Calculated properties

BN [F-43m], Si on B's site next to a vacancy of B, charge -2, Cs symmetry, atom: the defect's Si, with 4 N as neighbours; DFT (r2SCAN); highest local vibrational mode (LVM) frequency with only this atom allowed to move: 787 cm^-1; middle principal Einstein frequency of the atom with the rest of the lattice held fixed: 679 cm^-1; Einstein wavenumber along the softest principal axis (all other atoms fixed): 581 cm^-1
orthorhombic hafnia (HfO2) [Pca2_1], Si_Hf–O_i center, charge +1, C1 symmetry, atom: the defect's O, with 1 O, 1 Si and 1 Hf as neighbours; DFT (r2SCAN); highest local vibrational mode (LVM) frequency with only this atom allowed to move: 821 cm^-1; middle principal Einstein frequency of the atom with the rest of the lattice held fixed: 464 cm^-1; Einstein wavenumber along the softest principal axis (all other atoms fixed): 328 cm^-1
4H-silicon carbide, Cl_C–P_C center, 4H polytype, charge 0, Cs symmetry, atom: the defect's P, with 4 Si as neighbours; DFT (r2SCAN); highest local vibrational mode (LVM) frequency with only this atom allowed to move: 530 cm^-1; middle principal Einstein frequency of the atom with the rest of the lattice held fixed: 501 cm^-1; Einstein wavenumber along the softest principal axis (all other atoms fixed): 422 cm^-1
wurtzite aluminum nitride, Ga_Al–Si_Al center, charge +1, C1 symmetry, atom: the defect's Si, with 4 N as neighbours; DFT (r2SCAN); highest local vibrational mode (LVM) frequency with only this atom allowed to move: 559 cm^-1; middle principal Einstein frequency of the atom with the rest of the lattice held fixed: 555 cm^-1; Einstein wavenumber along the softest principal axis (all other atoms fixed): 539 cm^-1